| Crystal | Symmetry | System | Theory | Remark | Result |
|---|---|---|---|---|---|
| ordered Sc0.4In0.4Al0.2N | No. 160 | - | DFT-PBEsol | - | computed smallest direct gap 1.546 eV |
| GeSi2O6 | No. 5 | - | DFT-PBEsol | doubtful: it includes the strain energy of another functional's geometry | formation energy -2.4 eV per atom |
| GeHf2O6 | C222 | - | DFT (LDA) | - | computed band gap 4.2 eV |
| ordered ScGa0.5Al0.5O3 | No. 8 | in the unit cell of In2GaAlO6 | DFT-r2SCAN | - | mean distance to the nearest neighbour 1.920 Å; mean distance from the Sc site to its first shell of neighbours 2.149 Å |